## Mo4ZrN4 [I4/m, tetragonal]
PET-OMat-S (machine-learned potential) results
lowest optical phonon frequency at Γ (imaginary shown as negative): -86.19 cm⁻¹

## Sr2Au2InGa5 [C2, monoclinic], fixed Sr2Zn2InGa5 cell
r2SCAN meta-GGA results
bulk modulus: 76 GPa